Computed values

Formula	Space group	Theory	Remark	Magnetization M [μ_B/atom]
Ni2ZnSi2	P-3m1	r2SCAN	-	0.00
KBrF4 (potassium tetrafluoridobromate(III))	I4/mcm, #140	HSE06+D3	-	0.00
Y2S	P4/nmm	r2SCAN	-	0.00
LiPd6Te	I4/mmm, #139	r2SCAN	-	0.00
Sc5SeS5	C2/m, #12	r2SCAN	-	0.00
Dy2Sn2O7	Fd-3m	r2SCAN	4f moments left out	0.00
Li4Ti5V3O16	Cm, #8	r2SCAN+U	-	0.00
Mg3Ge2O5(OH)4	P31m, #157	r2SCAN	-	0.00
Sr2Si3O8	P21/c, #14	r2SCAN0	-	0.00
ordered Mg0.875Cd0.0625Zn0.0625O	P4/mmm, #123	r2SCANh	-	0.00
Sb2TeSe2	Pnma, #62	r2SCAN+rVV10	-	0.00
Cd2GeO4 (cadmium orthogermanate)	R-3, #148	HSE06	-	0.00
BaAgGe	P63/mmc, #194	r2SCAN	-	0.00
BaSmAl4	F-43m	r2SCAN	4f moments left out	0.00
tetragonal thallium indium telluride	-	r2SCAN	-	0.00
Nd2MgNiO6	P21/c, #14	r2SCAN+U	4f moments left out	0.00